Calculated properties

With PET-MAD-S 1.6 (machine-learned potential), we obtain for Sn₃Ge₃N₈ (space group Pm) (+1% (001) biaxial strain) a strain energy per atom of 1.811 meV atom⁻¹ and a half-trace of the in-plane stress tensor (compression negative) of 2.039 GPa.

With PET-OMat-S+D3(BJ) (machine-learned potential), we obtain for CdZn₂O₃ (space group Cmc2₁) (+3% (001) biaxial strain) (remark: without LO-TO splitting) a highest phonon wavenumber at q = 0 (without LO–TO splitting) of 496 1/cm.